DFT results

crystal	symmetry	case	functional	result	lab value
Ge2SSe	-	sheet	PBEsol	ionization energy 4.39 eV	-
Mg₂SnCd₂Se₅	I4mm	-	r2SCAN-L	N(E) within ~0.2 eV of E_F 0.091 states/eV per atom	-
CuLuSb₂	P4/nmm	-	SG4	calculated band gap 0.00 eV	-
La₄AsS₇	P4̄m2	-	SevenNet-0 (machine-learned potential)	atomic volume 22.9 Å3/atom	-
AlPt₆Hf	Amm2	-	PBEsol	atomic volume 15.2 Å3/atom	-
SnSeTe	-	isolated sheet	rev-vdW-DF2	calculated band gap 0.00 eV	-
SrTi3O7	P21/m	-1% uniaxial strain along [100]	r2SCAN	m_e* 1.76 m₀	-
RuCr₂	Fd3̄m	-	OFR2	formation energy per atom 0.06 eV/atom	-
ZnHg₄Se₄Te	Imm2	(001) plane strained biaxially by +2%	r2SCAN	unit cell dimension a 4.432 Å; cell length b 4.458 Å; c 30.04 Å; D_calc 7.337 g/cm^3; average nearest-neighbor distance 2.655 Å; distance from mercury to the closest atom in its first coordination shell 2.687 Å	-
Zn₃CoLa	Pm3̄m	under 5 GPa pressure	mTASK	N(E) within ~0.2 eV of E_F 0.507 states/eV per atom; DOS spin polarization near E_F -13.99 %; largest local spin magnetic moment μ_spin 1.342 μ_B	-
PbTiSe	P4/nmm	-	WC	N(E) within ~0.2 eV of E_F 0.619 states/eV per atom	-
Ba2UCuO6	I4/mmm	-	HSE06	total magnetic moment per atom 0.10 μ_B/atom	-
TaTiLuO₆	P3̄1c	-	r2SCAN	formation energy per atom -3.46 eV/atom	-
Ni₄Pt₄Fe₅	I4/m	under 8 GPa pressure	PBEsol	volumetric strain -3.417 %	-
ScYO₃	Pnma	ε_[100] = +0.5%, uniaxial	HSE06	calculated band gap 6.28 eV	ScYO3 (amorphous): band gap = 6.0 eV (film)
CsH₅P₂O₈	P1̄	-	PBEsol0	calculated direct band gap 8.333 eV	-